With vdW-DF-cx, we obtain for SrLaCo2N2 [P-4m2] (constrained to the SrLaRh2N2 lattice) an electronic DOS in a window of about ±0.2 eV centered on the Fermi energy of 0.890 states/eV per atom, a spin polarisation of the electronic states near the Fermi level of -31.81 % and a maximum atom-resolved spin moment of 0.516 μB.
Calculations on NaPbSeCl [R3m] with PET-OMat-S (machine-learned potential) yield a C44 of 13.90 GPa, an isotropic Poisson ratio (VRH) of 0.257, a speed of sound (longitudinal, polycrystalline) of 2.950 km s⁻¹, a shear sound speed (polycrystalline) of 1.687 km s⁻¹ and a Debye temperature ΘD from the average sound velocity of 182.9 K.
With r²SCAN, we obtain for Ba3Sr3As4P2 [P-62m] a cell volume per atom of 32.8 Å3/atom.
Calculations on Ga2SeS4 [C2/m] with r2SCAN+D3(BJ) yield a cell volume per atom of 22.1 Å3/atom.
Calculations on In4PAsSb2 [R3m] (at 0.5 GPa) with r²SCAN yield a length of lattice vector a of 4.428 angstrom, a unit cell dimension c of 43.48 angstrom, a density of 5.455 g/cm³, an average nearest-neighbour interatomic distance of 2.669 angstrom, a shortest In–neighbor distance in the first coordination shell of 2.564 angstrom and a maximum first-shell bond length around indium of 2.828 angstrom.
Calculations on Co2AuCu [P4/mmm] with GGA-PBEsol yield an electronic DOS in a window of about ±0.2 eV centered on the Fermi energy of 1.125 states/eV per atom, an average Fermi velocity of 2.587 10⁵ m/s, a spin polarisation of the electronic states near the Fermi level of -77.43 %, a Hill-averaged shear modulus GH of 72.42 GPa, a VRH Young's modulus of 193.4 GPa and a C11 of 255.3 GPa.
With r²SCAN, we obtain for LuLaC2 [R-3m] a (ρλ)_c of 7.298 10⁻¹⁶ Ω m².
Calculations on B5N3As2 [Imm2] (on the lattice of B5N3P2) with GGA-PBEsol (remark: doubtful) yield an index of refraction n for 589 nm light of 2.812.
Calculations on Sr2NiCuSb2 [P-6m2] (under biaxial strain of +2.4% in the (0001) plane, other dimensions fixed) with GGA-PBEsol (remark: without LO-TO splitting) yield an ω_max(Γ) of 183 cm-1.
Calculations on Sc2ZrAlC [P4/mmm] with GGA-PBEsol yield a minimum optical phonon frequency ω_min at the Γ point (imaginary modes negative) of 191.3 cm-1, a phonon-limited basal-plane resistivity at 300 K of 29.32 μΩ·cm, a c-axis electron-phonon resistivity at 300 K of 20.51 μΩ·cm, a total EPC strength λ of 0.208 and a 300 K electron mean free path of 8.461 nm.
Calculations on Li2SnO3 [Cmc21] with mBJ yield a CBM effective mass of 0.65 m_e.
Calculations on FeGa2Si [P63/mmc] with LDA yield an electronic DOS in a window of about ±0.2 eV centered on the Fermi energy of 0.410 states/eV per atom.
Calculations on PbTe [P63/mmc] with HSE yield a calculated bandgap energy of 0.43 eV. Experiment gives PbTe (phase not stated) a band gap of 0.3 eV (300 K, direct, at L point).
Calculations on Cs2AlH5 [P4/mmm] with PET-MAD-S 1.6 (machine-learned potential) yield a cell volume per atom of 20.0 Å3/atom.
Calculations on CaMg5P4 [P-3m1] with PET-MAD-S 1.6 (machine-learned potential) yield an E_f of -0.96 eV/atom.
Calculations on La2MnSn [R3m] with PET-OMat-S (machine-learned potential) (remark: not the ground state) yield a Hill-averaged shear modulus GH of 17.13 GPa, a VRH Young's modulus of 42.96 GPa, a C11 of 72.26 GPa, a C12 of 18.88 GPa, a C13 of 19.21 GPa and a C33 of 28.58 GPa.